Computed values

hexagonal In4FeTi7N4 (space group No. 187) (far configuration) was studied in DFT-PBEsol, where its DOS near EF (about ±0.4 eV) equals 0.549 states/eV per atom, its electron spin polarization in an energy window around EF equals -10.71 %, its M_tot per cell equals 4.25 μB, its maximum local spin moment equals 1.979 μB and its pair association energy (negative favors association) equals -0.086 eV. A neutral iron monovacancy (site 2 of 3) in orthorhombic NiFe5Hf6 (space group No. 71) (24-atom supercell) was studied in DFT (r2SCAN), where its DOS near EF (about ±0.4 eV) equals 0.544 states/eV per atom. A neutral boron interstitial in tetragonal Rh3Ti2Mg (space group No. 123) (24-atom supercell) was studied in r2SCAN+SOC, where its DOS near EF (about ±0.4 eV) equals 0.566 states/eV per atom. Within vdW-DF3-opt1, Ag substituting for Ti in TiW7 (space group P-4m2) (1 in 4) is found to have a DOS near EF (about ±0.4 eV) of 0.651 states/eV per atom. Substitutional germanium on the arsenic site (next to 2 As and 8 V) in monoclinic V5As3 (space group No. 15) (site fraction 1/12) was studied in DFT (LDA) (remark: doubtful: the average over energy may be far from the value at the Fermi level itself, and can even change the other way), where its DOS near EF (about ±0.4 eV) equals 0.777 states/eV per atom. Substitutional silver on the aluminum site in Heusler AlRu2Nb (dopant: Ag, 12.5%) was studied in r2SCAN+SOC, where its DOS near EF (about ±0.4 eV) equals 0.364 states/eV per atom. Within r2SCAN+SOC, a neutral zinc monovacancy in rhombohedral In2Zn2Mg2Sr (space group No. 166) (49-atom supercell) is found to have a DOS near EF (about ±0.4 eV) of 0.296 states/eV per atom. Within hybrid DFT (HSE06), a neutral Ta vacancy (next to 4 Al and 8 Ta) in Ta2Al (space group I41/amd) (24-atom cell) is found to have a DOS near EF (about ±0.4 eV) of 0.437 states/eV per atom.